Formula, Symmetry, System, Method, Remark, Result
W(NtBu)2(NMe2)2 adsorbed on bare α-Al2O3(0001), -, "adsorbed without dissociation, 0.73/nm²", rev-vdW-DF2//r2SCAN+rVV10, not checked against measurements, "electronic adsorption energy ΔE_ads, exothermic negative -3.45 eV"
gas-phase fragmentation [Te(SiH₃)]⁻ → [SiH₃]⁻ + Te, -, -, ωB97M-V//ωB97X-D3(BJ), not checked against measurements, E_diss at 0 K 3.56 eV
vacuum-separated ZrO₂ (110) slab containing 5 cation planes and constructed from the tetragonal structure (space group P42/nmc), -, "indices defined for lattice constants 3.6, 3.6, 5.2 Å, nothing adsorbed, not allowed to lower its symmetry", r2SCAN+rVV10, the same calculation in HSE06 missed its lab check; keeps its phase only while its symmetry is held; the k-mesh can miss a band edge, mean bulk-based ionization potential (IP) of the top and bottom surfaces 8.09 eV
a-Ta₂O₅ with a surface OH coverage of 4.7 per nm², -, "reaction O-H* + MoO2Cl2 → O-MoOCl2(OH)* at a full inhibitor layer of trimethoxy(propyl)silane (bound by Si(nPr)(OMe)3 + H* → SiC5H13O2* + CH4O; 1.6 per nm²), 1.27 nm² periodic slab, gas held at 10 Pa", transition-state theory on ωB97M-V//r2SCAN+rVV10, "not checked against measurements; one patch of a glass that a learned potential made; the product can fall back, so it assumes a further step that takes 1 s; the slab has a lower form; with estimated vibrations", "log10 of the net turnover frequency in s⁻¹ at 250 °C, neglecting competing reactions -6.2; log10 of the net turnover frequency in s⁻¹ at 400 °C, neglecting competing reactions -7.7; log10 of the net turnover frequency in s⁻¹ at 550 °C, neglecting competing reactions -8.8"
a-HfO₂ with a surface OH coverage of 6.7 per nm², -, "reaction [C4H9S]* + Hf(MeCp)2Me2 → Me* + [C4H9S]Hf(MeCp)2Me (Hf(MeCp)2Me2 = dimethylbis(methylcyclopentadienyl)hafnium) at a full inhibitor layer of butanethiol (bound by BuSH + OH* → C4H9S* + H2O; 3.3 per nm²), 1.19 nm² surface unit cell", optB88-vdW//r2SCAN+rVV10, not checked against measurements; one patch of a glass that a learned potential made; the separated products may be too high, ΔEr for non-interacting reactants going to non-interacting products 0.51 eV
interstitial H in amorphous In-Ga-Zn oxide (In:Ga:Zn = 1:1:2), -, "162-atom sample no. 3, Fermi level at the conduction band minimum, against ½H2", HSE06 (relaxed in HSE06), "a learned potential made the glass; the activation energy is too high, to judge by measurements", ΔEf(min) + ΔEm(long-range) for charge state +1 0.20 eV
amorphous WO3 with 4.1 OH per nm² (a model of tungsten's native oxide), -, "reaction [C2H5O]* + MoO2Cl2 → Cl* + [C2H5O]MoO2Cl at a full inhibitor layer of ethanol (bound by EtOH + OH* → C2H5O* + H2O; 3.4 per nm²), less one molecule per cell,, 1.46 nm² cell, gas at 10 Pa", transition-state theory on optB88-vdW//r2SCAN+rVV10, "not checked against measurements; from a constrained structure, not a true saddle; one patch of a glass that a learned potential made; the true top may be higher; with estimated vibrations", "lg(k/s⁻¹) for the reaction starting from the adsorbed state, 400 °C 5.2"
SiClCH₃(ads) → CH₃(ads) + SiCl(ads) on Si-terminated t-WSi₂(112), -, -, RPBE//rev-vdW-DF2, the surface itself rearranges; a much lower path may exist, activation barrier relative to the adsorbed reactant 1.32 eV
"(Li, B)-codoped w-ZnO with Li on 4.17% and B on 4.17% of cation sites", -, "zero stress, one Zn₄₄Li₂B₂O₄₈ special quasirandom structure (SQS), single-domain", LDA, not checked against measurements, "piezoelectric coefficient e33 1.26 C m⁻²; piezoelectric coefficient e31 -0.65 C m⁻²; piezoelectric coefficient e15 -0.52 C m⁻²; piezoelectric modulus e31,f of a laterally clamped film -1.28 C m⁻²"
AlBr₃, "P2₁/c, No. 14", -, r2SCAN+rVV10//rev-vdW-DF2, not checked against measurements, "formation free energy at 200 °C including harmonic vibrational contributions, with solid Al and Br₂ gas at 1 bar as reference states -1.172 eV/atom; formation free energy at 300 °C including harmonic vibrational contributions, with solid Al and Br₂ gas at 1 bar as reference states -1.118 eV/atom; formation free energy at 400 °C including harmonic vibrational contributions, with solid Al and Br₂ gas at 1 bar as reference states -1.065 eV/atom"
pair of neutral Ne and Ga atoms in vacuum, -, best candidate found for the electronic ground state, scalar-relativistic r2SCAN, -, highest occupied one-electron energy level at an internuclear separation of 0.45 Å -3.58 eV; highest occupied one-electron energy level at an internuclear separation of 0.5 Å -4.10 eV; highest occupied one-electron energy level at an internuclear separation of 0.6 Å -4.02 eV; highest occupied one-electron energy level at an internuclear separation of 0.7 Å -3.49 eV; highest occupied one-electron energy level at an internuclear separation of 0.8 Å -3.67 eV; highest occupied one-electron energy level at an internuclear separation of 0.9 Å -3.14 eV
fluorinated m-ZrO₂(1̄11) with 18.0 F/nm², -, "top Zr atom (originally bonded to already come out onto the surface, 6.4 Å from its site, and has 6 F) carrying 3 I (the surface has 3 F fewer), restructured surface, 1.33 nm² supercell", r2SCAN+rVV10, "the surface has many rebuilt forms, and lower ones may exist; the surface is metastable, as it has a lower form", Bader charge of the Zr atom 2.29 e; total ligand charge by Bader partitioning -1.47 e; Zr atom outward displacement 0.03 Å; smallest bond length linking the zirconium atom to the surface 2.19 Å; number of unbroken bonds between the Zr atom and the surface 3
gaseous SnCl3(NHMe), -, name: trichloro(methylamido)tin, ωB97M-V//ωB97X-D3(BJ), not checked against measurements; the ion is at best metastable, adiabatic ionization energy 8.84 eV
diamond cubic Si, Fd-3m, "B on Si's site next to interstitial Cr, charge +1, spin 2, about Cs symmetry, nucleus: Si with 4 Si at 2.35 to 2.45 Å and 1 Cr at 2.50 Å, 2.5 Å from the atom with the most spin", DD-PBE0 on HSE06 geometries, the isotropic part lacks core polarization, isotropic hyperfine constant a(²⁹Si) 6.22 MHz; anisotropic ²⁹Si hyperfine constant b (A∥ = a + 2b) 1.16 MHz
bare W(110), -, "reaction [C5H7O2]* + Mo(NMe2)4 → NMe2* + [C5H7O2]Mo(NMe2)3* (Mo(NMe2)4 = tetrakis(dimethylamido)molybdenum) at a full inhibitor layer of acetylacetone (enol) (bound by Hacac → C5H7O2* + ½ H2; 2.7 per nm²), 1.48 nm² cell", optB88-vdW//r2SCAN+rVV10, "not checked against measurements; from a constrained structure, not a true saddle", ETS − E(separated reactants) 3.61 eV; Ea from the adsorbed state 4.50 eV
O vacancy near the o-Hf₀.₅Zr₀.₅O₂(100)/a-SiO₂ interface, -, "5.7 Å into the orthorhombic Hf0.5Zr0.5O2 from interface 2, at a site bonded to 2 Hf + 1 Zr, Fermi level at the VBM of orthorhombic Hf0.5Zr0.5O2, against O2 molecules", HISS, one site in one model; a nearby site is lower; a lower state of another sort isn't counted; not checked against measurements, formation energy of the +1 charge state 2.17 eV